First-principles data

| formula | symmetry | functional | GH [GPa] | Young's modulus E in the Hill approximation [GPa] | Poisson's ratio (Hill) | vL (polycrystal) [km s⁻¹] | transverse acoustic velocity vT in polycrystalline form [km s⁻¹] | Debye temperature ΘD from the average sound velocity [K] |
|---|---|---|---|---|---|---|---|---|
| BiIn3S6 | P2_1/m | PET-OMAD-S (machine-learned potential) | 18.83 | 46.94 | 0.246 | 3.218 | 1.867 | 217.2 |